Calculated properties

PBEsol ΔSCF on r2SCAN+rVV10 geometries predicts that an F atom (bonded to W, and to Ti of the surface; F-W 2.12 Å, F-surface Ti 2.05 Å; one of 2 alike) of intact adsorbed WF6 on bare (001) surface of C54-TiSi₂ (θ = 0.64 nm⁻²) (remark: its lab check passed, but had no case like this; the thin slab distorts; the surface is metastable, as it has a lower form; at best metastable, as a reacted form is lower) has a BE(F 1s) relative to the Fermi edge with single-line experimental calibration of 684.15 eV.

r2SCAN ΔSCF on r2SCAN+rVV10 geometries gives an F atom (in C2F3O2; bonded to C; one of 3 alike) of reacted CF3COOH (split into C2F3O2 (on Hf) and H (on O)) on hydroxylated monoclinic HfO2(-111), with 2.3 terminal OH and 2.3 bridging OH per nm² (coverage 0.76 per nm²) (remark: its lab check passed, but had no case like this; other products may be lower) a F 1s BE (vs. E_vac of the adsorbate-free surface, one-point calibration to experiment) of 693.55 eV.

HSE06 ΔSCF on r2SCAN+rVV10 geometries predicts that an F atom (bonded to Zr of the surface; accepting an H bond from O; one of 2 alike) of reacted F2 (split into 2 × F (on Zr)) on monoclinic ZrO₂(1̄11) hydroxylated to 4.5 bridged OH groups/nm² (θ = 0.75 nm⁻²) (remark: its lab check passed, but had no case like this; other products may be lower) has a F 1s BE (vs. E_vac of the adsorbate-free surface, one-point calibration to experiment) of 688.40 eV.

RPBE ΔSCF on r2SCAN+rVV10 geometries predicts that an F atom (bonded to Si; one of 2 alike) of intact adsorbed SiF2 on Si-terminated bare CoSi₂(111) surface (outermost trilayer Si-Co-Si) (θ = 0.91 nm⁻²) (remark: its lab check passed, but had no case like this) has a BE(F 1s) relative to the Fermi edge with single-line experimental calibration of 685.60 eV.